{"compound": "Be3SiB2", "space_group": "Pn-3m", "system": "(111) surface", "method": "r2SCAN", "vacuum work function [eV]": 3.75}
{"compound": "TaRuAs", "space_group": "Pnma, No. 62", "system": "(210)-oriented surface", "method": "r2SCAN", "vacuum work function [eV]": 4.38}
{"compound": "Mo6Co5Si7", "space_group": "C2/m, No. 12", "system": "(010)-oriented surface, NM calculation", "method": "r2SCAN", "vacuum work function [eV]": 4.65}
{"compound": "TaMnAl", "space_group": "Cmcm, No. 63", "system": "(110)-oriented surface", "method": "r2SCAN", "vacuum work function [eV]": 4.15}
{"compound": "Pt3Ge2", "space_group": "Cmcm", "system": "(110) surface", "method": "r2SCAN", "vacuum work function [eV]": 4.80}
{"compound": "Mn3CoGe2", "space_group": "P-6m2, No. 187", "system": "(11-20)-oriented surface", "method": "r2SCAN", "vacuum work function [eV]": 4.34}
{"compound": "Ni3SiH", "space_group": "Pm-3m", "system": "(110) surface, no spin", "method": "r2SCAN", "vacuum work function [eV]": 4.81}
{"compound": "PdGaAl", "space_group": "R-3m", "system": "(01-12) surface", "method": "r2SCAN", "vacuum work function [eV]": 4.20}
{"compound": "ScFe", "space_group": "I4/mcm", "system": "(110) surface", "method": "PBEsol", "vacuum work function [eV]": 3.14}
{"compound": "full-Heusler Co2FeSi", "system": "(211)-oriented surface", "method": "r2SCAN", "vacuum work function [eV]": 4.31}
{"compound": "WMn2B4", "space_group": "Immm, No. 71", "system": "(114)-oriented surface", "method": "r2SCAN", "vacuum work function [eV]": 4.40}
{"compound": "Ni5Pt2", "space_group": "C2/m, No. 12", "system": "(31-1)-oriented surface", "method": "r2SCAN", "vacuum work function [eV]": 4.96}
{"compound": "Ru2B3", "space_group": "P63/mmc, No. 194", "system": "(11-22)-oriented surface", "method": "r2SCAN", "vacuum work function [eV]": 4.69}
{"compound": "MnFe", "space_group": "P4/nmm", "system": "(001) surface", "method": "r2SCAN", "vacuum work function [eV]": 3.58}
{"compound": "Cr2Mn2Ir3Pt", "space_group": "P-4m2", "system": "(113) surface", "method": "r2SCAN", "vacuum work function [eV]": 4.63}
{"compound": "Ca2Si", "space_group": "P-62m, No. 189", "system": "(10-10)-oriented surface", "method": "r2SCAN", "vacuum work function [eV]": 2.44}